Computed values

r²SCAN run on Ga2Be11Pd13 (Cmmm) finished: formation enthalpy = -0.56 eV/atom
r²SCAN run on Bi3GeVMoO12 (P2_1/m) finished: density ρ = 6.15 g/cm³, energy relative to competing phases = 39 meV/atom, energy of cohesion = 4.90 eV/atom
r2SCAN+rVV10 run on Li3TeF (Pm-3m) finished: formation enthalpy = -1.92 eV/atom
r²SCAN run on AlW6Ge (Pmma) finished: density ρ = 16.09 g/cm³, energy relative to competing phases = 33 meV/atom, energy of cohesion = 6.92 eV/atom, N(EF) = 0.21 per eV per atom
a learned potential, on slabs that it relaxed and DFT didn't run on Sc5KO2 (P-6m2) finished: Wulff area fraction of the main facet family from slabs relaxed with a machine-learning potential but not with DFT = 64 %, Wulff shape elongation (MLIP-relaxed slabs, no DFT relaxation) = 1, Wulff shape sphericity (MLIP-relaxed slabs, no DFT relaxation) = 0.72
r2SCAN+rVV10 run on Ir2Ca2NaO7 (Cmc2_1) finished: G = 58 GPa, modulus of elasticity in tension = 154 GPa
a learned potential, on a structure that the potential relaxed and DFT didn't run on LiZr2N3 (C2/m) finished: volume after relaxation with a machine-learning interatomic potential instead of DFT = 11.59 Å³ per atom, MLIP formation energy (MLIP-relaxed structure, no DFT relaxation) = -1.574 eV/atom, MLIP energy above competing phases (MLIP-relaxed structure, no DFT relaxation) = 39 meV/atom
r²SCAN run on VCdKO4 (Cmcm) finished: density ρ = 4.32 g/cm³, energy relative to competing phases = 24 meV/atom, energy of cohesion = 4.76 eV/atom
r2SCAN+rVV10 run on Bi3O4I (P2/c) finished: G = 24 GPa, modulus of elasticity in tension = 60 GPa
r²SCAN run on Al2Ir4SrSi2 (P4/nmm) finished: bulk modulus K = 157 GPa
r²SCAN run on TaVB2 (Cmcm), dilute Cu solute finished: ΔH_sol(Cu) = 2.07 eV, dissolution energy of copper at saturation = 2.07 eV, volume change per Cu solute atom = 0.0 Å3, enthalpy of solution at saturation relative to that from the pure element = 0.00 eV
r2SCAN+rVV10 run on Ta5Se2 (I4/mmm), (001) surface finished: surface energy σ = 0.27 J/m2
HSEsol run on CdCuLiSiS4 (I-4) finished: average volume per atom = 19.4 Å³ per atom
r²SCAN run on MgNd2Ge2 (P4/mbm) (remark: 4f moments left out) finished: magnetic moment per atom = 0.00 Bohr magnetons per atom
r²SCAN run on Pt3NiWV (Pmmn) finished: maximum on-site magnetic moment = 1.13 Bohr magnetons, magnetization = 0.00 T, modulus of the electron spin polarization P(EF) = 0.00 %, energy of the lowest non-ferromagnetic order relative to the ferromagnetic state = -62 meV per magnetic atom
r2SCAN+rVV10 run on (0001) Ra2P2S6 surface (P-3m1) finished: surface energy σ = 0.21 J/m2
HSE06 run on delafossite RhAgO2 finished: computed minimum direct energy gap = 2.52 eV, density ρ = 7.95 g/cm³, energy relative to competing phases = -78 meV/atom
HSE06 run on Hf2B2O7 (P21/m) finished: high-frequency dielectric constant = 3.69, min ω_opt(Γ) = 88 cm⁻¹, highest zone-centre phonon wavenumber with the longitudinal-optical (LO) correction = 1258 cm⁻¹
r²SCAN run on Cr5Se8 (C2/m) finished: bulk modulus K = 40 GPa
r²SCAN run on scandium(III) telluride (Fddd) finished: formation enthalpy = -1.44 eV/atom
r²SCAN run on Hf5Y4N10 (P2/m) finished: density ρ = 8.93 g/cm³, energy relative to competing phases = 54 meV/atom, energy of cohesion = 6.98 eV/atom, N(EF) = 0.20 per eV per atom
r²SCAN run on AlGaBeSiN4 (Pc) finished: magnetic moment per atom = 0.00 Bohr magnetons per atom
r2SCAN+rVV10 run on TaTe4S2 (P1) finished: density ρ = 5.98 g/cm³, energy relative to competing phases = 21 meV/atom, energy of cohesion = 4.00 eV/atom, N(EF) = 0.27 per eV per atom
GW (G₀W₀@r2SCAN) run on CdLi2SiTe4 (I-4), start: r²SCAN finished: computed band gap = 2.97 eV
r²SCAN run on MnP-type PtGe (Pnma), interstitial H finished: binding energy for single-H insertion = -1.24 eV, volume change on inserting one H atom = 8.2 Å3, change in total magnetization of the cell upon insertion of one H atom = 0.00 Bohr magnetons
HSE06 run on CaTi2O5 (P1) finished: computed band gap = 3.32 eV
r2SCAN, against HSE06's band edges run on CuKS4 (C2/c), nickel substitutional on copper finished: donor depth below Ec = 1.98 eV, EA − EV of the dopant = 1.45 eV, deepest defect level measured from the nearest band edge = 1.17 eV
r²SCAN run on (100) AlCa5SiSb surface (Ima2) finished: work function = 3.70 eV
r²SCAN run on Bi2Ag37 (C2/m) finished: average volume per atom = 18.1 Å³ per atom
r2SCAN+rVV10 run on SrPbTe2 (P4/mmm), neutral Te vacancy finished: total magnetic moment change ΔM upon vacancy formation = 0.00 Bohr magnetons
r2SCAN+rVV10 run on BeHfTe (Cmcm) finished: bulk modulus K = 53 GPa
r²SCAN run on (010) Nb5Te surface (Cmmm) (remark: on the Nb side of (010), with the saddle 0.56 eV below the gas) finished: kinetic barrier to dissociative adsorption of H2O gas with the r2SCAN meta-GGA = 0.00 eV